trigonal TlCdInBr$_6$ (space group No. 149), (11-20) slab, 7.0-Å-thick slab by HSE => ionisation energy 7.84 eV
trigonal K$_2$Pb$_2$Ge$_2$O$_7$ (space group No. 147), (10-10) slab, 15.0-Å-thick slab by LDA => ionisation energy 5.00 eV
orthorhombic LiEuO$_2$ (space group No. 62), (100) slab, 5.6-Å-thick slab by HSE => ionisation energy 5.79 eV
tetragonal ordered Si$_{0.5}$Sn$_{0.5}$ (space group No. 95), (001) slab, film thickness: 7.4 Å, termination: H by HSE => ionisation energy 5.64 eV
rhombohedral HfSeH$_2$ (space group No. 166), 2D slab, thickness 1 layer by HSE12s+SOC => ionisation energy 6.06 eV
CdO, (101) film, about 10 Å thick, with Mg for the outermost Cd by GGA-PBEsol => ionisation energy 5.38 eV
Hf$_2$Pt$_2$S$_3$Se$_5$, 2D slab by HSEsol (remark: doubtful) => ionisation energy 6.10 eV
monoclinic Ga$_2$Ge$_2$O$_7$ (space group No. 12), (010) slab, 4.3-Å-thick slab by r²SCAN => ionisation energy 6.90 eV